Calculated properties

Q: What does r2SCAN+rVV10 give for WNbCsO5F2 [Pmm2]?
A: The magnetic moment per atom is 0.00 Bohr magnetons per atom.